{"compound": "cubic AlMgNbOs", "space_group": "F-43m", "method": "DFT (LDA)", "VRH Poisson's ratio": 0.309, "longitudinal wave speed c_L in a polycrystal [km/s]": 5.702, "v_t (polycrystal) [km/s]": 2.999, "θ_D from the mean sound velocity [K]": 404.9}
{"compound": "cubic K2O6PoZr", "space_group": "Fm-3m", "method": "DFT-PBEsol", "VRH Poisson's ratio": 0.228, "longitudinal wave speed c_L in a polycrystal [km/s]": 6.909, "v_t (polycrystal) [km/s]": 4.101, "θ_D from the mean sound velocity [K]": 561.6}
{"compound": "cubic Mg6O8Sn", "space_group": "Fm-3m", "method": "vdW-DF-cx", "VRH Poisson's ratio": 0.195, "longitudinal wave speed c_L in a polycrystal [km/s]": 7.996, "v_t (polycrystal) [km/s]": 4.920, "θ_D from the mean sound velocity [K]": 731.8}
{"compound": "cubic Pd3Se4", "space_group": "Fd-3m", "method": "DFT-r2SCAN", "VRH Poisson's ratio": 0.422, "longitudinal wave speed c_L in a polycrystal [km/s]": 4.050, "v_t (polycrystal) [km/s]": 1.489, "θ_D from the mean sound velocity [K]": 182.6}
{"compound": "tetragonal AsBr2ClPb3", "space_group": "P4/mmm", "method": "DFT (LDA)", "VRH Poisson's ratio": 0.302, "longitudinal wave speed c_L in a polycrystal [km/s]": 3.248, "v_t (polycrystal) [km/s]": 1.730, "θ_D from the mean sound velocity [K]": 183.2}
{"compound": "rhombohedral BiF6In", "space_group": "R-3", "method": "DFT-r2SCAN", "remark": "doubtful: two programs disagree under PBEsol", "VRH Poisson's ratio": 0.161}
{"compound": "monoclinic HNaO", "method": "DFT-PBEsol", "remark": "doubtful", "VRH Poisson's ratio": 0.262, "v_t (polycrystal) [km/s]": 2.791}
{"compound": "cubic Ba3GaO", "space_group": "Pm-3m", "method": "WC", "VRH Poisson's ratio": 0.296, "longitudinal wave speed c_L in a polycrystal [km/s]": 3.444, "v_t (polycrystal) [km/s]": 1.853, "θ_D from the mean sound velocity [K]": 196.5}
{"compound": "cubic CrIr7", "space_group": "Fm-3m", "method": "DFT-r2SCAN", "remark": "doubtful", "VRH Poisson's ratio": 0.234, "longitudinal wave speed c_L in a polycrystal [km/s]": 5.574, "v_t (polycrystal) [km/s]": 3.283, "θ_D from the mean sound velocity [K]": 448.9}
{"compound": "cubic PbPtTi", "space_group": "F-43m", "system": "on the lattice of HfPtPb", "method": "AM05", "VRH Poisson's ratio": 0.328, "longitudinal wave speed c_L in a polycrystal [km/s]": 3.591, "v_t (polycrystal) [km/s]": 1.818, "θ_D from the mean sound velocity [K]": 216.8}
{"compound": "PtBiS", "space_group": "P213", "method": "DFT-HSE06", "VRH Poisson's ratio": 0.344, "longitudinal wave speed c_L in a polycrystal [km/s]": 3.708, "v_t (polycrystal) [km/s]": 1.808, "θ_D from the mean sound velocity [K]": 219.1}
{"compound": "cubic CoIn2", "space_group": "Fm-3m", "method": "DFT-r2SCAN", "VRH Poisson's ratio": 0.316, "longitudinal wave speed c_L in a polycrystal [km/s]": 4.277, "v_t (polycrystal) [km/s]": 2.218, "θ_D from the mean sound velocity [K]": 275.4}